Simulation summary

[vdW-DF3-opt2] Ag12Zn3Al in No. 123, neutral V(Zn) defect (site 2 of 2), 32-atom supercell, referenced to the pure elements (remark: doubtful: it includes the strain energy of another functional's geometry): defect formation enthalpy ΔHf = 0.82 eV
[DFT-LDA] Y8Te in No. 189, neutral Te(i) defect, supercell size: 27 atoms, chemical potential limit: Y-rich (remark: doubtful: it includes the strain energy of another functional's geometry): defect formation enthalpy ΔHf = 0.54 eV
[DFT-LDA] Hf6PtAl2 in No. 189, neutral V(Hf) defect (12-fold site), 27-atom supercell, referenced to the pure elements (remark: doubtful: it includes the strain energy of another functional's geometry): defect formation enthalpy ΔHf = 3.54 eV
[SevenNet-l3i5+D3(BJ) (machine-learned potential)] ScGaAl6N8 in No. 6, neutral V(Al) defect (site 1 of 6), 32-atom supercell, referenced to the pure elements (remark: doubtful: the cell, or its vacuum, may be too small for this result): defect formation enthalpy ΔHf = 8.47 eV
[HSE06 hybrid DFT] HfRhNiSn in F-43m, neutral Rh-on-Hf antisite, 32-atom cell, from the pure elements (remark: doubtful: it includes the strain energy of another functional's geometry): defect formation enthalpy ΔHf = 2.03 eV
[DFT (PBEsol)] sodium fluorotitanate in No. 162, neutral Ti(Na) defect, 27-atom supercell, referenced to the pure elements: defect formation enthalpy ΔHf = 1.49 eV
[HSE06 hybrid DFT] In5AlSb6 in No. 115, neutral Sb(In) defect (site 2 of 3), 24-atom supercell, referenced to the pure elements (remark: doubtful: it includes the strain energy of another functional's geometry): defect formation enthalpy ΔHf = 1.91 eV
[HSE06 hybrid DFT] ZrNbCu2Si4 in P4mm, neutral Cu vacancy, 32-atom cell, from the pure elements (remark: doubtful: it includes the strain energy of another functional's geometry): defect formation enthalpy ΔHf = 1.39 eV
[r²SCAN+SOC] Ga7As6Sb in No. 119, neutral V(Ga) defect (site 4 of 4), 28-atom supercell, referenced to the pure elements (remark: doubtful: it includes the strain energy of another functional's geometry): defect formation enthalpy ΔHf = 3.74 eV
[r2SCAN meta-GGA] MgZn2Se3 in No. 119, neutral V(Mg) defect, 30-atom supercell, referenced to the pure elements: defect formation enthalpy ΔHf = 5.14 eV
[HSE06 hybrid DFT] CaSc2SiN4 in No. 63, neutral V(N) defect (next to 4 Sc), 48-atom supercell, referenced to the pure elements (remark: doubtful: it includes the strain energy of another functional's geometry): defect formation enthalpy ΔHf = 4.30 eV
[r2SCAN meta-GGA] Sc7InN8 in No. 47, neutral V(N) defect (site 2 of 5), 32-atom supercell, referenced to the pure elements: defect formation enthalpy ΔHf = 4.12 eV
[HSE06+D3(BJ)] WSSe in Pnnm, neutral Se-on-W antisite, 24-atom cell, from the pure elements (remark: doubtful: it includes the strain energy of another functional's geometry): defect formation enthalpy ΔHf = 5.89 eV
[SCAN+rVV10] HfPdSi in Pnma, neutral Si-on-Pd antisite, 24-atom cell, from the pure elements (remark: doubtful: it includes the strain energy of another functional's geometry): defect formation enthalpy ΔHf = 2.21 eV
[HSE06 hybrid DFT] Y8GaGe3Te4 in No. 166, neutral V(Y) defect (next to 3 Ge and 3 Te), 32-atom supercell, referenced to the pure elements (remark: doubtful: it includes the strain energy of another functional's geometry): defect formation enthalpy ΔHf = 5.14 eV
[mBEEF] Sr3Mg2Au4Ga2 in No. 164, neutral V(Sr) defect (12-fold site), 33-atom supercell, referenced to the pure elements (remark: doubtful: it includes the strain energy of another functional's geometry): defect formation enthalpy ΔHf = 3.12 eV
[r2SCAN meta-GGA] ZnAl2Se3Te in No. 1, neutral V(Al) defect (site 2 of 2), 35-atom supercell, referenced to the pure elements: defect formation enthalpy ΔHf = 4.61 eV
[r2SCAN meta-GGA] Ga2Al3As4Sb in No. 44, neutral V(Al) defect (site 3 of 3), 30-atom supercell, referenced to the pure elements: defect formation enthalpy ΔHf = 4.41 eV
[PET-MAD-S 1.6 (machine-learned potential)] ScAl2Si in No. 119, neutral V(Sc) defect, 36-atom supercell, referenced to the pure elements: defect formation enthalpy ΔHf = 2.27 eV
[GAM] Ti2CoNi2Si10 in No. 166, neutral V(Si) defect (next to 1 Co, 3 Ni and 6 Si), 45-atom supercell, referenced to the pure elements (remark: doubtful: it includes the strain energy of another functional's geometry): defect formation enthalpy ΔHf = 2.22 eV
[PET-OMat-S (machine-learned potential)] RbK3Au2P2 in No. 6, neutral Au(i) defect, 32-atom supercell, referenced to the pure elements: defect formation enthalpy ΔHf = 0.69 eV
[HSE06 hybrid DFT] In2PSb in P1, neutral P-on-Sb antisite (site 2 of 2), 36-atom cell, from the pure elements (remark: doubtful: it includes the strain energy of another functional's geometry): defect formation enthalpy ΔHf = -0.02 eV
[r²SCAN+rVV10] La2Ir4CoAs3 in P-4m2, neutral Ir vacancy (site 1 of 3), 30-atom cell, from the pure elements (remark: doubtful: it includes the strain energy of another functional's geometry): defect formation enthalpy ΔHf = 0.50 eV
[rev-vdW-DF2] Zr4CuC2 in Cmcm, neutral B interstitial, 28-atom cell, from the pure elements (remark: doubtful: it includes the strain energy of another functional's geometry): defect formation enthalpy ΔHf = 1.00 eV
[HSE06 hybrid DFT] HfZr2Rh2NiAl3 in No. 8, neutral Hf(Rh) defect, 27-atom supercell, referenced to the pure elements (remark: doubtful: it includes the strain energy of another functional's geometry): defect formation enthalpy ΔHf = 4.12 eV
[SevenNet-0 (machine-learned potential)] Co8Ni in I4/mmm, neutral Ni-on-Co antisite (next to 10 Co and 2 Ni), 27-atom cell, Co-rich: defect formation enthalpy ΔHf = -0.01 eV
[SOGGA] BaPt4Al6 in P-6m2, neutral Al vacancy (12-fold site), 33-atom cell, from the pure elements (remark: doubtful: it includes the strain energy of another functional's geometry): defect formation enthalpy ΔHf = 2.41 eV
[vdW-DF2] In5AlAs3Sb3 in No. 156, neutral In(Sb) defect (site 2 of 3), 36-atom supercell, referenced to the pure elements (remark: doubtful: it includes the strain energy of another functional's geometry): defect formation enthalpy ΔHf = 0.98 eV
[BEEF-vdW] Y3Sc2InN6 in No. 10, neutral In(Sc) defect, 24-atom supercell, referenced to the pure elements: defect formation enthalpy ΔHf = 4.22 eV
[DFT (PBEsol)] SnGe3 in No. 122, neutral V(Ge) defect (next to 2 Ge and 2 Sn), supercell size: 32 atoms, chemical potential limit: Ge-rich: defect formation enthalpy ΔHf = 1.80 eV
[r²SCAN+D3(BJ)-ATM] NbPd14Zn in P4/mmm, neutral Pd vacancy (site 4 of 5), 32-atom cell, from the pure elements: defect formation enthalpy ΔHf = 1.32 eV
[HSE06 hybrid DFT] Sc2S3 in R-3, neutral Sc vacancy (site 1 of 3), 30-atom cell, S-rich (remark: doubtful: it includes the strain energy of another functional's geometry): defect formation enthalpy ΔHf = 4.89 eV